| compound | space group | case | functional | result |
|---|---|---|---|---|
| tetragonal Na$_{4}$UO$_{5}$ | I4/m, No. 87 | - | r²SCAN+D4 | calculated energy gap 2.40 eV |
| AgCu2Al | Pm | +1.2% uniaxial strain along [010] | PBEsol | atomic volume 13.7 A^3/atom |